Formula  System  Functional  Remark  E_sol(Ce) per Ce, fluorite CeO₂ absorbed, monoclinic HfO₂ expelled [eV per Ce]
a free-standing (100) film of 6 cation layers cut from polar orthorhombic (Pca21) Hf0.5Zr0.5O2  polar axis c, Hf and Zr in alternate planes, 1×2 cell, bare, doped with 1 Ce for Hf per 51 Å² cell, dopants in the middle layers  r2SCAN on r2SCAN+rVV10 geometries  not checked against measurements  0.624